Calculated properties

Au<sub>4</sub>N<sub>3</sub>F<sub>3</sub> in No. 5
functional: PET-MAD-S 1.6 (machine-learned potential)
remark: without LO-TO splitting
ω<sub>max</sub>(Γ): 639 cm^-1

Sr2HfZrO6 in I4/m
functional: GGA-PBE
remark: without LO-TO splitting
ω<sub>max</sub>(Γ): 785 cm^-1

intermetallic RuCoGaAl in No. 99
functional: GGA-PBE
remark: without LO-TO splitting
ω<sub>max</sub>(Γ): 336 cm^-1

sodium cobalt fluoride (NaCoF<sub>4</sub>) in No. 65
functional: PBEsol+U
remark: without LO-TO splitting
ω<sub>max</sub>(Γ): 584 cm^-1

cadmium tin oxide (Cd<sub>2</sub>Sn<sub>3</sub>O<sub>8</sub>) in No. 12
functional: GGA-PBE
remark: without LO-TO splitting
ω<sub>max</sub>(Γ): 615 cm^-1

ordered TiSi<sub>0.5</sub>Sn<sub>0.5</sub> in No. 31
functional: PET-MAD-S 1.6 (machine-learned potential)
remark: without LO-TO splitting
ω<sub>max</sub>(Γ): 356 cm^-1

indium titanium fluoride (InTiF<sub>4</sub>) in No. 215
functional: GGA-PBEsol
remark: without LO-TO splitting
ω<sub>max</sub>(Γ): 552 cm^-1

GaAl4As5 in Imm2
functional: GGA-PBEsol
remark: without LO-TO splitting
ω<sub>max</sub>(Γ): 362 cm^-1

Pb<sub>2</sub>SnS<sub>2</sub>Te in No. 156
functional: PET-MAD-S 1.6 (machine-learned potential)
remark: without LO-TO splitting
ω<sub>max</sub>(Γ): 217 cm^-1

PbCdSeTe in No. 160
functional: GGA-PBE
remark: without LO-TO splitting
ω<sub>max</sub>(Γ): 124 cm^-1

ordered Hf<sub>0.5</sub>Zr<sub>0.5</sub>N in No. 187
functional: GGA-PBE
remark: without LO-TO splitting
ω<sub>max</sub>(Γ): 630 cm^-1

lithium silver bromide (LiAg<sub>2</sub>Br<sub>3</sub>) in No. 65
functional: PET-OMat-S (machine-learned potential)
remark: without LO-TO splitting
ω<sub>max</sub>(Γ): 164 cm^-1

CsRbCl2 in P4/mmm
functional: GGA-PBEsol
remark: without LO-TO splitting
ω<sub>max</sub>(Γ): 130 cm^-1

CrFeSeTe in No. 156
functional: MACE-MPA-0 (machine-learned potential)
remark: without LO-TO splitting
ω<sub>max</sub>(Γ): 166 cm^-1

indium copper oxide (InCu<sub>3</sub>O<sub>2</sub>) in No. 166
functional: SevenNet-0 (machine-learned potential)
remark: doubtful: it relaxed to a cell whose proportions differ from the given one's by over 8%; without LO-TO splitting
ω<sub>max</sub>(Γ): 571 cm^-1

AlAs2AuLi2 in R3m, #160
functional: MACE-MPA-0 (machine-learned potential)
remark: without LO-TO splitting
ω<sub>max</sub>(Γ): 378 cm^-1

HfSnS<sub>2</sub>Se<sub>2</sub> in No. 10
functional: SevenNet-0+D3(BJ) (machine-learned potential)
remark: without LO-TO splitting
ω<sub>max</sub>(Γ): 279 cm^-1

titanium palladium silicide (TiPdSi<sub>2</sub>) in No. 31
functional: MACE-MPA-0 (machine-learned potential)
remark: without LO-TO splitting
ω<sub>max</sub>(Γ): 305 cm^-1

zirconium tin sulfide (ZrSnS<sub>4</sub>) in No. 74
functional: PET-OMAD-S (machine-learned potential)
remark: without LO-TO splitting
ω<sub>max</sub>(Γ): 328 cm^-1

titanium mercury lead carbide (Ti<sub>4</sub>HgPbC<sub>2</sub>) in No. 187
functional: PET-OMAD-S (machine-learned potential)
remark: without LO-TO splitting
ω<sub>max</sub>(Γ): 630 cm^-1

CdGe2Li2Si in R3m, #160
functional: PET-OMat-S (machine-learned potential)
remark: without LO-TO splitting
ω<sub>max</sub>(Γ): 341 cm^-1

intermetallic RuNiAl<sub>2</sub> in No. 123
functional: GGA-PBEsol
remark: without LO-TO splitting
ω<sub>max</sub>(Γ): 386 cm^-1

ZrSiC<sub>2</sub> in No. 186
functional: GGA-PBEsol
remark: without LO-TO splitting
ω<sub>max</sub>(Γ): 802 cm^-1

AgBi<sub>2</sub>S<sub>3</sub>Br in No. 11
functional: SevenNet-l3i5 (machine-learned potential)
remark: without LO-TO splitting
ω<sub>max</sub>(Γ): 281 cm^-1

W2MoSi6 in C222
functional: GGA-PBEsol
remark: without LO-TO splitting
ω<sub>max</sub>(Γ): 423 cm^-1

VSiC<sub>2</sub> in No. 160
functional: GGA-PBEsol
remark: without LO-TO splitting
ω<sub>max</sub>(Γ): 770 cm^-1

ordered In<sub>0.5</sub>Ga<sub>0.5</sub>Se<sub>0.5</sub>Te<sub>0.5</sub> in No. 160
functional: PBE+D3(BJ)
remark: without LO-TO splitting
ω<sub>max</sub>(Γ): 250 cm^-1

Sc4AlN5 in I4/mmm
functional: SevenNet-0 (machine-learned potential)
remark: without LO-TO splitting
ω<sub>max</sub>(Γ): 731 cm^-1

intermetallic CoNi<sub>3</sub> in No. 139
functional: MEAM (force field)
remark: without LO-TO splitting
ω<sub>max</sub>(Γ): 318 cm^-1

ordered Si<sub>1.5</sub>Ge<sub>0.5</sub>C in No. 119
functional: GGA-PBEsol
remark: without LO-TO splitting
ω<sub>max</sub>(Γ): 739 cm^-1

ordered ZnSe<sub>0.5</sub>Te<sub>0.5</sub> in No. 156
functional: LDA
remark: without LO-TO splitting
ω<sub>max</sub>(Γ): 224 cm^-1

gallium aluminum sulfide (GaAlS<sub>3</sub>) in No. 12
functional: PET-MAD-S 1.6 (machine-learned potential)
remark: without LO-TO splitting
ω<sub>max</sub>(Γ): 415 cm^-1